Simulation summary

According to PET-OMAD-S (machine-learned potential), Sc6IrAg5 in Cmmm, No. 65 has a bulk elastic modulus of 95 GPa.

At the PET-OMAD-S (machine-learned potential) level, In5NAsP2Sb in Pm, No. 6 shows a bulk elastic modulus of 61 GPa.

At the MACE-MPA-0 (machine-learned potential) level, Ru5Co7 in P3m1, No. 156 shows a bulk elastic modulus of 232 GPa.

According to PET-MAD-S 1.6 (machine-learned potential), In2SbSe in C2/m, No. 12 has a bulk elastic modulus of 54 GPa.

At the SevenNet-l3i5 (machine-learned potential) level, CsRbIn2O2 in Cm, No. 8 shows a bulk elastic modulus of 10 GPa.

At the SevenNet-0 (machine-learned potential) level, Sr2CN2ClBr in Cm, No. 8 shows a bulk elastic modulus of 36 GPa.

At the PET-OMat-S (machine-learned potential) level, Pd6Ag5Bi in Cmmm, No. 65 shows a bulk elastic modulus of 116 GPa.

At the PET-MAD-S 1.6 (machine-learned potential) level, NaTl2AlF6 in Fm-3m shows a bulk elastic modulus of 52 GPa.

At the GGA-PBEsol level, Ga12Sn3Sb6Te2S in Fmm2, No. 42 shows a bulk elastic modulus of 47 GPa.

According to PET-MAD-S 1.6 (machine-learned potential), Sr5N2SeS in Cm, No. 8 has a bulk elastic modulus of 49 GPa.

At the r²SCAN level, Y2Ni2AlGa3 in Cm shows a bulk elastic modulus of 99 GPa.

According to GGA-PBEsol, Fe6ZrGe4 in R-3m, No. 166 (remark: not the ground state) has a bulk elastic modulus of 164 GPa.

According to PET-OMat-S (machine-learned potential), Ti2Rh3Cu in P-3m1 has a bulk elastic modulus of 185 GPa.

According to MACE-MPA-0 (machine-learned potential), Ti3Pt2PdZn2Al in Amm2, No. 38 has a bulk elastic modulus of 144 GPa.

According to GGA-PBEsol, NaZn2InS4 in Cm, No. 8 has a bulk elastic modulus of 46 GPa.

At the r2SCAN+rVV10 level, Ge2Sb4Se3Te5 in R3m shows a bulk elastic modulus of 35 GPa.

At the MACE-MPA-0 (machine-learned potential) level, TaTi3Ru4Ni4Pt4 in Immm shows a bulk elastic modulus of 230 GPa.

According to PET-OMat-S (machine-learned potential), Au6InSn3 in Cmc2_1, No. 36 has a bulk elastic modulus of 70 GPa.

According to PET-OMAD-S (machine-learned potential), Au6Ag5Cu in Immm, No. 71 has a bulk elastic modulus of 140 GPa.

According to r²SCAN, MgCu2I4 in I-42m, No. 121 has a bulk elastic modulus of 21 GPa.

According to GGA-PBEsol, Nb8V2Mo in C2/m, No. 12 has a bulk elastic modulus of 190 GPa.

According to GGA-PBEsol, CsHg2TlSe4 in I222, No. 23 has a bulk elastic modulus of 15 GPa.

According to r²SCAN, Y4SnSiS2 in I-4m2, No. 119 has a bulk elastic modulus of 73 GPa.

At the r²SCAN level, Sr2Ni4Mg5Zn in Cmmm, No. 65 shows a bulk elastic modulus of 54 GPa.

According to SevenNet-0 (machine-learned potential), pyrochlore Sc2Si2O7 in Fd-3m has a bulk elastic modulus of 243 GPa.

According to PET-OMat-S (machine-learned potential), TaIrRhZn in I-4m2, No. 119 has a bulk elastic modulus of 229 GPa.

According to MACE-MPA-0 (machine-learned potential), ZrW2Cr3N6 in P312, No. 149 has a bulk elastic modulus of 305 GPa.

At the r²SCAN level, SnSi8C in Cm shows a bulk elastic modulus of 98 GPa.

According to rVV10, In2ZrI6 in R-3, No. 148 has a bulk elastic modulus of 16 GPa.

At the HSE level, CrPdAg2 in P4/mmm, No. 123 shows a bulk elastic modulus of 103 GPa.

According to r²SCAN, Al5As4Sb in Imm2, No. 44 has a bulk elastic modulus of 71 GPa.

At the GGA-PBEsol level, triiron aluminide in Immm, No. 71 shows a bulk elastic modulus of 187 GPa. In the lab, Fe3Al (Fm-3m) shows a bulk modulus of 136 GPa (298 K, isothermal).